Computed values

IrCo2Ga3 [P4/mmm] was studied in GGA-PBEsol, where its lattice constant a equals 2.924 Å and its lattice constant c equals 8.601 Å.

Within GGA-PBEsol, BaTa2O6 [Pbam] is found to have a lattice constant a of 6.087 Å, a lattice constant b of 10.42 Å and a lattice constant c of 3.918 Å.

Within GGA-PBEsol, In substituting for Ti in tetragonal SrTiO3 [I4/mcm] (1 in 8) is found to have a lattice constant a of 5.539 Å, a lattice constant c of 7.898 Å, a mean distance from the doped site to its 6 nearest neighbours of 2.099 Å and a change in volume per atom of 2.670 %.

Within r2SCAN meta-GGA, bismuth on the silicon site (next to 4 Si) in rhombohedral GeSi<sub>5</sub>Sn<sub>2</sub> [R3m, #160] (sublattice concentration 1/20) is found to have a lattice constant a of 4.115 Å, a lattice constant c of 40.04 Å, a mean distance from the doped site to its 4 nearest neighbours of 2.715 Å and a change in volume per atom of 2.541 %.

Phosphorus on the selenium site (site 3 of 3) in trigonal CuFe<sub>5</sub>Se<sub>6</sub> [P-3m1, #164] (P doping level: 16.7%) was studied in GGA-PBEsol, where its lattice constant a equals 3.571 Å, its lattice constant c equals 15.23 Å, its mean distance from the doped site to its 6 nearest neighbours equals 2.350 Å and its change in volume per atom equals -3.887 %.

monoclinic sodium ferrite (NaFeO<sub>2</sub>) [C2/m, #12] was studied in GGA-PBE, where its lattice constant a equals 5.368 Å, its lattice constant b equals 3.022 Å and its lattice constant c equals 5.682 Å.

Within DFT-LDA, bismuth on the tellurium site in orthorhombic Au<sub>3</sub>S<sub>2</sub>TaTe<sub>2</sub> [Cmm2, #35] (with 25% bismuth and -0.8% equibiaxial strain parallel to (010) in the ordered crystal's frame) is found to have a lattice constant a of 8.106 Å, a lattice constant b of 8.701 Å, a lattice constant c of 5.881 Å, a mean distance from the doped site to its 4 nearest neighbours of 2.783 Å and a change in volume per atom of -0.553 %.

orthorhombic CoCuSi<sub>2</sub> [Pmn2<sub>1</sub>, #31] was studied in GGA-PBE, where its lattice constant a equals 3.418 Å, its lattice constant b equals 5.181 Å, its lattice constant c equals 5.674 Å, its density equals 5.905 g/cm³, its mean distance to the nearest neighbour equals 2.294 Å and its shortest distance between two atoms equals 2.281 Å.

Within GGA-PBE, antimony on the tin site in ilmenite-type zinc metastannate (sublattice concentration 1/8) is found to have a lattice constant a of 5.396 Å, a lattice constant c of 14.34 Å, a mean distance from the doped site to its 6 nearest neighbours of 2.053 Å and a change in volume per atom of 1.000 %.

trigonal Cd<sub>2</sub>SSe [P3m1, #156] was studied in GGA-PBE, where its lattice constant a equals 4.291 Å, its lattice constant c equals 7.006 Å, its density equals 4.992 g/cm³, its mean distance to the nearest neighbour equals 2.600 Å and its shortest distance between two atoms equals 2.572 Å.

trigonal As<sub>3</sub>GaIn<sub>2</sub> [P3m1, #156] was studied in GGA-PBE, where its lattice constant a equals 4.272 Å and its lattice constant c equals 20.96 Å.

Within GGA-PBEsol, CaCdBi4O12 [Pm] is found to have a lattice constant a of 5.567 Å, a lattice constant b of 8.011 Å and a lattice constant c of 5.781 Å.

Cl substituting for Se (site 2 of 2) in Cd5HgSe2Te4 [P3m1] (1 in 6) was studied in GGA-PBE, where its lattice constant a equals 4.621 Å, its lattice constant c equals 22.51 Å, its mean distance from the doped site to its 4 nearest neighbours equals 2.934 Å and its change in volume per atom equals 1.450 %.

tetragonal O<sub>6</sub>Sr<sub>2</sub>TaTi [P4/mmm, #123] was studied in GGA-PBEsol, where its lattice constant a equals 3.968 Å and its lattice constant c equals 7.934 Å.

Within r2SCAN meta-GGA, Sn substituting for Al in AlNbO4 [Pbcn] (1 in 8) is found to have a lattice constant a of 4.499 Å, a lattice constant b of 11.42 Å, a lattice constant c of 4.797 Å, a mean distance from the doped site to its 6 nearest neighbours of 2.037 Å and a change in volume per atom of 2.341 %.

Within GGA-PBE, gallium on the tin site (site 2 of 2) in orthorhombic GeO<sub>8</sub>Sn<sub>3</sub> [Immm, #71] (sublattice concentration 1/6) is found to have a lattice constant a of 6.287 Å, a lattice constant b of 6.665 Å, a lattice constant c of 6.697 Å, a mean distance from the doped site to its 6 nearest neighbours of 2.028 Å and a change in volume per atom of -1.751 %.

Within rVV10, iron on the molybdenum site in hexagonal MoPtTe<sub>4</sub> [P-6m2, #187] (sublattice concentration 1/4) is found to have a lattice constant a of 3.758 Å, a lattice constant c of 13.17 Å, a mean distance from the doped site to its 6 nearest neighbours of 2.714 Å and a change in volume per atom of -0.465 %.

Within PBE+D3(BJ), WPBr [R3m] is found to have a lattice constant a of 3.214 Å, a lattice constant c of 18.49 Å, a density of 8.877 g/cm³, a mean distance to the nearest neighbour of 2.496 Å and a mean spacing of the layers of 6.163 Å.

Antimony on the cadmium site (site 1 of 2) in rhombohedral Cd<sub>2</sub>HgMg<sub>2</sub>Te<sub>5</sub> [R3m, #160] (Sb doping level: 16.7%) was studied in GGA-PBEsol, where its lattice constant a equals 4.629 Å, its lattice constant c equals 56.29 Å, its mean distance from the doped site to its 4 nearest neighbours equals 3.020 Å and its change in volume per atom equals 1.779 %.

Aluminum on the silicon site (next to 4 Ge, 2 Si, 4 Ti and 2 W) in monoclinic GeSi<sub>3</sub>Ti<sub>3</sub>W [Pm, #6] (Al doping level: 16.7%) was studied in r2SCAN meta-GGA, where its lattice constant a equals 4.966 Å, its lattice constant b equals 2.903 Å, its lattice constant c equals 8.376 Å, its mean distance from the doped site to its 12 nearest neighbours equals 2.803 Å and its change in volume per atom equals 0.379 %.

C substituting for N in Zr2AlN [P63/mmc] (1 in 8) was studied in GGA-PBE, where its lattice constant a equals 3.260 Å, its lattice constant c equals 14.42 Å, its mean distance from the doped site to its 6 nearest neighbours equals 2.279 Å and its change in volume per atom equals 0.587 %.

Within rev-vdW-DF2, hexagonal SSeW [P-6m2, #187] is found to have a lattice constant a of 3.233 Å and a lattice constant c of 12.76 Å.

monoclinic AgCuIn<sub>2</sub>NiPd<sub>3</sub> [Pm, #6] was studied in GGA-PBEsol, where its lattice constant a equals 5.537 Å, its lattice constant b equals 4.501 Å, its lattice constant c equals 5.587 Å, its density equals 10.68 g/cm³, its mean distance to the nearest neighbour equals 2.687 Å and its mean distance from Ni to its 12 nearest neighbours equals 2.769 Å.

Nitrogen on the oxygen site (site 1 of 2) in rhombohedral magnesium orthotellurate (Mg<sub>3</sub>TeO<sub>6</sub>) [R-3, #148] (sublattice concentration 1/24) was studied in GGA-PBEsol, where its lattice constant a equals 8.647 Å, its lattice constant c equals 10.36 Å, its mean distance from the doped site to its 4 nearest neighbours equals 2.111 Å and its change in volume per atom equals 0.756 %.